Task: estimate the ωB97M-V//ωB97X-D3(BJ) result for the gas-phase ion-pair formation e⁻ + MnMe(CO)2 → MnMe(CO)⁻ + CO⁺ + e⁻ (remark: not checked against measurements; spin-contaminated).
Answer: 0 K thermochemical threshold energy 13.98 eV

Task: estimate the HSE06 (relaxed in HSE06) result for O interstitial in low-density amorphous InGaZnO₄ (4.75 g/cm³) (site with a peroxide configuration at q = 0, O–Ga and O–Zn bonds of 1.91 and 2.03 Å on one O and 1.89 and 2.20 Å on the other, respectively, EF at the CBM, referenced to ½O₂) (remark: a learned potential made the glass; not checked against measurements, and a related check on crystals missed; one site in one model).
Answer: ΔEf (charge 0) 1.01 eV and ΔEf (charge -2) -1.03 eV

Q: What does r²SCAN ΔSCF on r²SCAN+rVV10 geometries give for a surface Mo atom (bonded to 2 O and 10 Mo, and to Cl of the adsorbate; 1.2 Å below the adsorbate-free surface's top heavy atom) beside intact adsorbed HfCl4 on Mo(110) with one threefold-site O atom per two top-layer Mo atoms (2×1 periodicity) (surface coverage 0.89 nm⁻²) (remark: its lab check passed, but had no case like this; at best metastable, as a reacted form is lower)?
A: The BE(Mo 3d5/2) relative to the Fermi edge with single-line experimental calibration is 228.23 eV, the Mo 3d5/2 BE shift from the substrate signal is 0.33 eV, the initial-state contribution to the Mo 3d5/2 core-level shift relative to the substrate peak is 0.40 eV and the ΔBE_final(Mo 3d5/2) vs. substrate peak is -0.07 eV.

Task: estimate the transition-state theory on rev-vdW-DF2//r²SCAN+rVV10 result for the reaction MoCl5 → MoCl4* + Cl* at a full inhibitor layer of pyridine (bound by pyridine → C5H4N* + ½ H2; 4.7 per nm²) on bare W(110) (1.48 nm² cell, gas at 10 Pa) (remark: not checked against measurements; each molecule is taken to wait as the bound ion; from a constrained structure, not a true saddle; the adsorbed precursor is ionized, so this holds only at about one per cell; the inhibitors move aside, over an unknown barrier; the product can fall back, so it assumes a further step that takes 1 s; the top may be a constrained point on the way into the layer; with estimated vibrations).
Answer: log10 of the net turnover frequency in s⁻¹ at 250 °C, neglecting competing reactions -5.6, log10 of the net turnover frequency in s⁻¹ at 400 °C, neglecting competing reactions -5.1 and log10 of the net turnover frequency in s⁻¹ at 550 °C, neglecting competing reactions -6.6

Task: estimate the r²SCAN-D4//PBE0-D3(BJ) result for the gas-phase reaction TiI(NMe2)3 → TiI(NMe2)2 + NMe2 (remark: not checked against measurements).
Answer: bond dissociation energy at 298 K (as an enthalpy) 332.7 kJ mol⁻¹

Task: estimate the hybrid DFT (HSE06) result for a pair made of the H interstitial and the Fe interstitial in diamond cubic Si (No. 227) (charge +2, spin 3/2, about Cs symmetry, nucleus: Si with 4 Si at 2.34 to 2.36 Å, 4.79 Å from the atom with the most spin, mean of 2 alike) (remark: the isotropic part lacks core polarization).
Answer: smallest-magnitude principal value of the ²⁹Si hyperfine tensor -1.57 MHz, intermediate-magnitude principal value of the ²⁹Si hyperfine tensor -1.64 MHz and ²⁹Si HF tensor principal value Aii (largest in magnitude) -3.80 MHz

Task: estimate the hybrid DFT (HSE06) result for interstitial oxygen in amorphous indium gallium zinc oxide (In:Ga:Zn = 3:1:1) (at a site where it rests at charge 0 as a peroxide ion, with O bonded to Zn at 2.00 Å, In at 2.19 Å, In at 2.21 Å, and O bonded to In at 2.33 Å, In at 2.42 Å, Zn at 2.50 Å, In at 2.55 Å) (remark: a learned potential made the glass; not checked against measurements, and a related check on crystals missed; one site in one model).
Answer: ε(0/-2) − Ev 1.40 eV

Task: estimate the PBEsol ΔSCF on r²SCAN+rVV10 geometries result for a C atom (in C14H17Ru; bonded to 3 C and Ru; one of 2 alike) of reacted Ru(EtCp)2 (split into C14H17Ru (on Al and Ru) and H (on Ru)) on pristine RuAl(110) (surface coverage 1.00 nm⁻²) (remark: its lab check passed, but had no case like this; other products may be lower).
Answer: BE(C 1s) relative to the Fermi edge with single-line experimental calibration 284.81 eV